Simulation summary

Compound & Space group & System & Functional & Remark & Result \\
\hline
Ta4N3 & I4/mmm & interstitial V, vacancy-ordered rock-salt structure & DFT (r2SCAN) & - & Bader charge of V 0.45 e; magnetic moment of V 0 μB; relaxation volume 14.3 Å³; shortest V-N distance 2.18 Å; shortest V-Ta distance 2.27 Å \\
single Pd adatom on θ-TaN(0001) where NH fills every position of the next N & - & - & rev-vdW-DF2 & an idealized termination & distance to the nearest H atom (at the easiest hop's saddle) 2.08 Å; height above the clean surface's outermost atom (at the easiest hop's saddle) 1.01 Å; Bader charge (at the easiest hop's saddle) 0.00 e; magnitude of its Hirshfeld spin moment (at the easiest hop's saddle) 0.00 μB \\
gaseous Sc(OH)(OEt)2 & - & name: diethoxo(hydroxo)scandium & binary-encounter-Bethe (BEB) theory on Hartree-Fock orbitals with an ωB97M-V threshold & not checked against measurements & peak total electron-impact ionization cross section 18.8 Å²; electron energy at the peak of the ionization cross section 84 eV \\
α-AlF3(01-12) at its fivefold-coordinated site & - & ligand transfer F* + Si(CH3)3(NMe2) → NMe2* + SiF(CH3)3, which hands NMe2 to a top Al atom (originally bonded to 5 F), A = 1.92 nm² per surface cell & ωB97M-V//r²SCAN+rVV10 & r2SCAN+rVV10 missed its lab check on barriers & activation barrier (from the adsorbed state) 1.50 eV; transition-state energy (relative to the separated reactants) -0.07 eV; reverse barrier (from the adsorbed products) 0.58 eV \\
cubic Cu & No. 225 & randomly distributed Ru_Cu substitutional defects, c = 5.8/100 per lattice site, no phonons, direction-averaged & r²SCAN + Kubo-Greenwood on PBEsol geometries & - & residual resistivity 57.0 μΩ cm; residual resistivity per defect concentration 9.9 μΩ cm per % of sites \\
gas-phase dissociative electron attachment e⁻ + Sn(dmae)2 → Sn(dmae)⁻ (rearranged) + dmae & - & dmae: 2-dimethylaminoethoxo & ωB97M-V//ωB97X-D3(BJ) & not checked against measurements & thermochemical threshold energy at 0 K 3.78 eV \\
alpha-quartz SiO2 & P3221 & Hf on Si's site next to Zr on Si's site, charge +1, spin 1/2, about C1 symmetry, nucleus: Si with 4 O at 1.61 Å, 4.21 Å from the atom with the most spin & PBEsol on HSE06 geometries & - & net spin on the atom (in its Voronoi cell) 0.000 electrons \\
F-43m CdTe containing 9.0×10²⁰ cm⁻³ of Sb_Te defects (6.25% of Te sites) & - & regular array of uncharged dopant atoms, r2SCAN+rVV10-optimized cell of the undoped host, spin-orbit effects omitted & LAK on r²SCAN geometries & not checked against measurements & Fermi level below the valence band edge (undoped host with as many holes in jellium) 0.195 eV \\